In experiments on AgAlTe2 (I-42d), the band gap is 2.27 eV (chalcopyrite, direct).
Task: estimate the DD-RSH-CAM with spin-orbit coupling result for AgAlTe2 in I-42d.
Answer: theoretical band gap 2.34 eV

Q: What does HSE06 give for SrFe2O4 in No. 36?
A: The theoretical band gap is 4.60 eV.

Task: estimate the HSE06 result for BaB2Se4 in No. 87.
Answer: theoretical band gap 3.19 eV

Q: What does HSE06 give for cubic perovskite PbTiO3?
A: The theoretical band gap is 2.73 eV.